Simulation summary

rhombohedral AlCo [R-3m] was studied in DFT-PBEsol, where its electronic DOS in a window of about ±0.2 eV centered on the Fermi energy equals 0.954 states/eV per atom, its average electron speed at the Fermi level equals 3.313 10⁵ m/s, its spin polarization P close to the Fermi level equals -22.88 % and its largest on-site spin moment equals 0.604 μ_B. ScCu2GaO4 [C2/m] was studied in DFT-PBEsol (remark: without LO-TO splitting), where its highest phonon wavenumber at q = 0 (without LO–TO splitting) equals 693 cm^-1.